DFT results

formula, system, functional, remark, result
clean Co(0001), "C atom (in C6H6N; bonded to H and 2 C, and to Co of the surface; one of 2 alike) of the adsorbed product of the step aniline → NHPh* + H* (aniline dissociates at a bond to H), surface coverage 1.19 nm⁻²", RPBE ΔSCF on r2SCAN+rVV10 geometries, not checked against measurements; the product may have lower forms, "core-level C 1s binding-energy shift (relative to C bonded to H and 2 C in gaseous aniline, C-C 1.39 to 1.40 Å, after adding the adsorbate-free surface's work function) -0.66 eV"
wurtzite ZnO(10-10) face after fluorination to 11.9 F atoms per nm², "C atom (in C2H6In; bonded to 3 H and In; C-In 2.15 Å) of reacted InMe3 (split into C2H6In (on F and O) and CH3 (on Zn)), surface coverage 0.75 nm⁻²", r2SCAN ΔSCF on r2SCAN+rVV10 geometries, "not checked against measurements; the surface is metastable, as it has a lower form; other products may be lower", chemical shift ΔE_b of the C 1s core level relative to C with 3 H and one In as bonded neighbours in an isolated In(CH3)3 molecule 0.75 eV; initial-state C 1s chemical shift relative to C bonded to 3 H and In in gaseous trimethylindium (InMe3) 1.97 eV; final-state effect in the C 1s core-level binding energy shift with respect to C coordinated to 3 H and In in gas-phase TMIn -1.22 eV
SiO2 on polar 4H-SiC surfaces, C atom (bonded to 1 N at 1.57 Å and 3 Si at 1.90 to 1.94 Å; bonded to the added N; 1.4 Å into the 4H-SiC from the interface at the Si face (0001) of 4H-SiC) at a Si dangling bond (backed by three C) with N in place of the Si (charge 0; 1.1 Å into the 4H-SiC from the interface at the Si face (0001) of 4H-SiC) in a stack, PBEsol ΔSCF on HSE06 geometries, atoms' shifts narrowly missed their lab check; one small model of the interface, "ΔE_B(C 1s) relative to the mean E_B inside the 4H-SiC without the defect 1.23 eV; initial-state part of ΔE_B(C 1s) w.r.t. the mean E_B of interior sites in 4H-SiC with the defect absent 1.19 eV; screening contribution to the C 1s binding-energy shift, referenced to the average peak position inside the 4H-SiC without the defect 0.04 eV"
low-cristobalite SiO2 (101) facet carrying trimethylsilyloxy groups at 2.4/nm² and OH at 2.4/nm², "C atom (in C5H5F3O2; bonded to 2 C and O) of reacted trifluoroacetylacetone (enol) (turned into C6H8F3O2 (with CH3 from the slab, on Si)), surface coverage 0.61 nm⁻²", PBEsol ΔSCF on r2SCAN+rVV10 geometries, not checked against measurements; one of several forms of this termination; other products may be lower, "core-level C 1s binding-energy shift (relative to C bonded to O and 2 C in gaseous Htfac, 1.31, 1.38 and 1.48 Å from its heavy neighbours) -2.29 eV"